First-principles data

1. M-phase (P21/c) ZrO2 (-111) film with 6 layers of metal ions and vacuum on both sides, bare, Al_Zr (1) and F_O (1) per 44 Å² cell, both in the outermost cation layer: r2SCAN+rVV10 (remark: not checked against measurements) mean effective co-ordination number of aluminum 5.0, mean Al bond distance 1.875 Å, average atoms-in-molecules (AIM) charge on aluminum 2.50 e, mean cation CN of F 2, mean F bond distance 2.240 Å, average atoms-in-molecules (AIM) charge on fluorine -0.80 e